clean, unfunctionalized surface of amorphous HfO2, reaction Hf(MeCp)2Me(OMe) → Hf(MeCp)2(OMe)* + Me* (Hf(MeCp)2Me(OMe) = methoxo(methyl)bis(methylcyclopentadienyl)hafnium), 1.19 nm² cell
functional: optB88-vdW//r2SCAN+rVV10
remark: not checked against measurements; one patch of a glass that a learned potential made
adsorbed-product state energy with respect to the isolated reactants: -2.75 eV

a-SiO2 (4.1 OH/nm²), reaction O-H* + Ru(EtCp)(NC4H4) → O-Ru(EtCp)* + pyrrole (Ru(EtCp)(NC4H4) = (ethylcyclopentadienyl)(pyrrolyl)ruthenium) at a full inhibitor layer of (dimethylamino)trimethylsilane (bound by SiMe3(NMe2) + H* → SiC3H9* + C2H7N; 2.8 per nm²), less one molecule per cell,, 1.45 nm² cell
functional: rev-vdW-DF2//r2SCAN+rVV10
remark: not checked against measurements; one patch of a glass that a learned potential made; the slab has a lower form
adsorbed-product state energy with respect to the isolated reactants: 0.00 eV
reaction energy from the separated reactants to the separated products: 1.11 eV

clean TiN(100), reaction Mo(cht)(CO)3 → Mo(cht)(CO)2* + CO* (and then CO leaves to the gas; Mo(cht)(CO)3 = tricarbonyl(cycloheptatriene)molybdenum) at a full inhibitor layer of ethanol (bound by EtOH → C2H5O* + ½ H2; 6.7 per nm²), 1.78 nm² cell
functional: optB88-vdW//r2SCAN+rVV10
remark: not checked against measurements
adsorbed-product state energy with respect to the isolated reactants: 1.15 eV
reaction energy from the separated reactants to the separated products: 1.40 eV